DFT results

Formula & System & Method & Shortest bond from adsorbate H to surface Ru [Å] & H-H bond length within the adsorbate [Å] \\
\hline
H$_2$ adsorbed on CH$_2$CHCH$_2$-precovered Ru(0001) with 2.9 CH$_2$CHCH$_2$ per nm² & simulation cell of 1.02 nm² in the surface plane & rev-vdW-DF2 & 1.72 & 0.94 \\